| crystal | symmetry | system | theory | remark | result |
|---|---|---|---|---|---|
| Cu-doped Ru(0001)/bilayer graphene coincidence interface | - | one solute atom per 0.82 nm², matched at 13:16 surface cells, rotated by 13.9°, graphene strained by -1% and -1% | rev-vdW-DF2 | not checked against measurements; an idealized interface, with no sites tried inside the graphene | segregation energy from a substitutional site in bulk Ru (negative if bound) (most stable site) -1.00 eV |
| InPtLi2 | F-43m, No. 216 | r2SCAN structure | LAK + Boltzmann transport with a constant mean free path | the same calculation in r2SCAN missed its lab check; the mean Hall coefficient's sign depends on the scattering that is assumed | ordinary weak-field Hall coefficient at 295 K (negative if electron-like) -0.207 ×10⁻¹⁰ m³/C |
| In2O3 (Ia-3) with Nb on 6.25% of the In sites (1.9×10²¹ cm⁻³) | - | periodic array of neutral dopants, site beside 6 O, at the undoped r2SCAN lattice, site symmetry 2, no spin-orbit coupling | LAK on r²SCAN geometries | not checked against measurements; another form is close in energy, and other methods may prefer it; one dopant per cell can't show mixed charge states | number of free electrons per dopant 1 |
| 4H-carborundum | - | defect pair of a vacancy on the Si sublattice and a F interstitial, 4H polytype, charge -2, spin 1/2, on the quasi-cubic site of Si, about Cs symmetry, nucleus: Si with 4 C at 1.83 to 1.90 Å, 1.83 Å from the atom with the most spin | DD-PBE0 on HSE06 geometries | the isotropic part lacks core polarization | isotropic ²⁹Si hyperfine coupling a 29.0 MHz; axial ²⁹Si hyperfine coupling b (A∥ = a + 2b) 0.98 MHz |
| aluminium | Fm-3m, No. 225 | gallium replacing aluminum at the intrinsic stacking fault on the (111) plane | r2SCAN | this method missed its lab check | change in the fault energy per 1% of sites (estimated for a dilute random solution) -1.5 mJ/m² |
| the gas-phase dissociative electron attachment e⁻ + SiH4 → SiH3 + H⁻ | - | - | r²SCAN-D4//ωB97X-D3(BJ) | not checked against measurements | thermochemical threshold energy at 0 K 3.03 eV |
| amorphous SiO2 with one OH group to six Si (modelled as Si36O75H6) | - | reaction Si-O + HCl → Si-Cl + H-O of one molecule with one Si-O bond, at one 1.61 Å bond picked for a low transition state, with the attacked Si bonded to 4 O, and the leaving O to 2 Si at an angle of 140° to the bond | r²SCAN+rVV10 | not checked against measurements; the glass is a bond-switching model | energy of the molecule beside the bond before it reacts (relative to the free gas and the empty glass) -0.48 eV |
| dissociative attachment process e + MoCl6 → Cl⁻ + MoCl5 in the gas phase | - | - | r²SCAN-D4//ωB97X-D3(BJ) | not checked against measurements | thermochemical threshold energy at 0 K -1.87 eV |
| AbC CbA-stacked bilayer ZrSe2 with antiparallel layer orientation | - | under a vertical pressure of 1 GPa, sites lettered from the bottom, anions in capitals | rev-vdW-DF2 | not checked against measurements; sensitive to the choice of valence shells | energy (enthalpy) relative to AbC AcB stacking 105.49 meV per unit cell; interlayer spacing between the facing atomic planes 3.414 Å |
| divanadium nitride | P-31m, No. 162 | vacancy-assisted Al migration, on V's site, paired with a vacancy of V | PBEsol on r²SCAN geometries | not checked against measurements; activation energies built on it missed their lab check | migration barrier (within the (001) plane) 2.72 eV; upper bound on the migration barrier (in all three dimensions) 2.89 eV; top of the highest hop in which the guest moves (above the lowest guest-vacancy pair) 1.31 eV |
| a single Zn adatom on one layer of pseudomorphic Zn on Cu(111) | - | - | r²SCAN+rVV10 | the added element's arrangement is assumed | distance to the nearest Zn atom (at its lowest site) 2.56 Å; height above the clean surface's outermost atom (at its lowest site) 1.96 Å; Bader charge (at its lowest site) 0.10 e; magnitude of its Hirshfeld spin moment (at its lowest site) 0.00 μB; energy in the hcp hollow less that in the fcc hollow 0.007 eV |
| 2H-MoSe2 (P63/mmc) with As on 2.08% of the Se sites (6.7×10²⁰ cm⁻³) | - | bulk layered crystal, periodic array of neutral dopants, at the undoped r2SCAN+rVV10 lattice, no spin-orbit coupling | HSE06 on r²SCAN+rVV10 geometries | not checked against measurements | band velocity relative to the undoped band's (corrected for the array's band folding, at the Fermi surface) 1; spectral weight kept by the unfolded band (at the Fermi surface) 79 %; share of the band on As (at the Fermi surface) 4.3 %; share of the band on the replaced atom before doping (at the Fermi surface) 0.5 % |